| crystal | symmetry | case | method | remark | energy of formation [eV] |
|---|---|---|---|---|---|
| Ga6Al2N3As5 | P1 | neutral As interstitial, 32-atom cell, from the pure elements | GGA-PBEsol | - | 2.47 |
| CoRe2O8 | P-3 | neutral Re vacancy, 33-atom cell, from the pure elements | DFT-LDA | doubtful: it includes the strain energy of another functional's geometry | 11.28 |
| BaHf<sub>4</sub>S<sub>8</sub> (barium hafnium sulfide) | #166 | neutral S vacancy defect (VS) (site 1 of 2), 26-atom supercell, referenced to the pure elements | GGA-PBEsol | - | 4.16 |
| CeCo3B2 | P6/mmm | neutral Ce vacancy, 36-atom cell, from the pure elements | MACE-MPA-0 (machine-learned potential) | doubtful | 2.69 |
| Ga<sub>2</sub>STe<sub>2</sub> | #44 | neutral S on the Te site (STe), 35-atom supercell, referenced to the pure elements | HSE | doubtful: it includes the strain energy of another functional's geometry | -0.44 |
| HfSnO<sub>4</sub> (hafnium tin oxide) | #119 | neutral Sn vacancy defect (VSn), 30-atom supercell, referenced to the pure elements | MACE-MPA-0+D3(BJ) (machine-learned potential) | - | 11.14 |
| Sr2Cu3Se2O2 | I4/mmm | neutral Cu interstitial, 36-atom cell, from the pure elements | PET-OMat-S (machine-learned potential) | - | 1.37 |
| ScZrP2 | R-3m | neutral Sc vacancy, 52-atom cell, from the pure elements | PET-MAD-S 1.6 (machine-learned potential) | - | 3.39 |
| ScZr4Se8 | R-3m | neutral Se vacancy (4-fold site), 26-atom cell, from the pure elements | PET-OMAD-S (machine-learned potential) | - | 3.71 |
| Ti<sub>5</sub>Si<sub>3</sub>O | #193 | neutral N in an interstitial position (N<sub>i</sub>), 36-atom supercell, referenced to the pure elements | DFT-LDA | doubtful: it includes the strain energy of another functional's geometry | -0.95 |
| Hf<sub>4</sub>MoC<sub>5</sub> (hafnium molybdenum carbide) | #166 | neutral Hf vacancy defect (VHf) (site 2 of 2), 30-atom supercell, referenced to the pure elements | TM | doubtful: it includes the strain energy of another functional's geometry | 9.84 |
| Sc2TeSe | P-6m2 | neutral C interstitial, 48-atom cell, from the pure elements | GGA-PBEsol | - | 2.16 |
| Ge5Si5C2 | P3m1 | neutral Si-on-C antisite (4-fold site), 36-atom cell, from the pure elements | GGA-PBEsol | doubtful | -2.17 |
| SnPbSSe | #6 | neutral Pb on the Sn site (PbSn) (next to 3 Se), 32-atom supercell, referenced to the pure elements | rVV10 | - | -0.05 |
| YCu<sub>11</sub>Zn intermetallic | #2 | neutral Cu vacancy defect (VCu) (next to 8 Cu and 2 Zn), 26-atom supercell, referenced to the pure elements | HSE | doubtful: it includes the strain energy of another functional's geometry | 0.77 |
| TaSn2 | P3112 | neutral Sn vacancy, 27-atom cell, Ta-rich | HSE | doubtful: it includes the strain energy of another functional's geometry | 1.09 |
| BaCa<sub>2</sub>LaNi intermetallic | #123 | neutral Ni vacancy defect (VNi), 30-atom supercell, referenced to the pure elements | PET-OMat-S (machine-learned potential) | - | 0.74 |
| Cd<sub>2</sub>HgZn<sub>3</sub>Te<sub>6</sub> (cadmium mercury zinc telluride) | #6 | neutral Te vacancy defect (VTe) (site 6 of 6), 24-atom supercell, referenced to the pure elements | HSE | doubtful: it includes the strain energy of another functional's geometry | 2.08 |
| WTiMo2S8 | Pmm2 | neutral Mo vacancy (site 1 of 2), 24-atom cell, from the pure elements | PET-OMat-S (machine-learned potential) | doubtful: it includes the strain energy of another functional's geometry | 6.45 |
| Ir<sub>3</sub>Ge (iridium germanide) | #140 | neutral Ge vacancy defect (VGe), 32-atom supercell, Ir-rich conditions | HSE | doubtful: it includes the strain energy of another functional's geometry | 3.08 |
| LaNi<sub>4</sub>Au intermetallic | #187 | neutral Ni vacancy defect (VNi) (8-fold site), 36-atom supercell, referenced to the pure elements | GGA-PBEsol | - | 1.34 |
| La<sub>2</sub>Pt<sub>3</sub>NiAl<sub>4</sub> intermetallic | #115 | neutral Pt vacancy defect (VPt) (5-fold site), 30-atom supercell, referenced to the pure elements | r2SCAN+rVV10 | - | 3.45 |
| Al<sub>3</sub>In<sub>2</sub>PAs<sub>4</sub> | #160 | neutral Al vacancy defect (VAl) (next to 3 As and 1 P), 40-atom supercell, referenced to the pure elements | AM05 | doubtful: it includes the strain energy of another functional's geometry | 3.71 |
| In<sub>2</sub>B<sub>2</sub>PAs<sub>3</sub> | #8 | neutral As on the B site (AsB) (site 1 of 2), 32-atom supercell, referenced to the pure elements | PET-OMat-S (machine-learned potential) | - | 0.09 |